{"compound": "V₅Ge₃C", "space_group": "P6₃/mcm", "method": "r²SCAN", "shear modulus [GPa]": 108, "Young's modulus E [GPa]": 258}
{"compound": "AsSe₂", "space_group": "C2", "method": "vdW-DF-cx", "net spin moment [Bohr magnetons per atom]": 0.00}
{"compound": "MnGa₂(001) slab", "space_group": "P1̄", "method": "r²SCAN", "surface formation energy [J/m²]": 0.88}
{"compound": "YZrGa", "space_group": "I4/mmm", "method": "RPA on RPBE's orbitals, for PBEsol's lowest face", "RPA surface energy [J/m²]": 1.06}
{"compound": "Dy5GeSe4", "space_group": "I4/m", "method": "r²SCAN+rVV10", "remark": "4f levels left out", "calculated band-gap energy [eV]": 0.00}
{"compound": "KSbCl₄", "space_group": "P2/c", "method": "r²SCAN", "ε_elec from r2SCAN": 3.37}
{"compound": "Ba2ZnF6", "space_group": "I4/mmm", "method": "HSE06", "calculated minimum vertical gap between the valence and conduction bands [eV]": 8.12}
{"compound": "TiGeO₄", "space_group": "I4₁md", "method": "r²SCAN", "D_calc [g/cm3]": 5.17, "energy relative to the most stable decomposition products [meV/atom]": 50, "cohesive energy E_c [eV/atom]": 5.84}